r2SCAN meta-GGA gives Ti₁₀Si₃Sb₃ [P-62m] a volume of 17 Å³ per atom.
r2SCAN+rVV10 predicts that CsEuS2 [P63/mmc] has an electrons per atom (filled shells, Cs 5p) of 5.9, a band centre from the Fermi level (filled shells, Cs 5p) of -8.15 eV, an electrons per atom (filled shells, Eu 5d) of 1.8, an electrons per atom (filled shells, Eu 4f) of 6.4, a band centre from the Fermi level (filled shells, Eu 4f) of -0.99 eV and an electrons per atom (filled shells, S 3p) of 4.8.